* O on N's site with added H near the interface of pseudomorphic Al0.25Ga0.75N on GaN(0001), Ga-face GaN(0001)/Al0.25Ga0.75N, interface no. 1, 4.2 Å on the GaN side: HSE06 (remark: one site in one model; not checked against measurements) binding energy of H relative to a free H atom (positive if bound), charge state +1 before and after binding -0.68 eV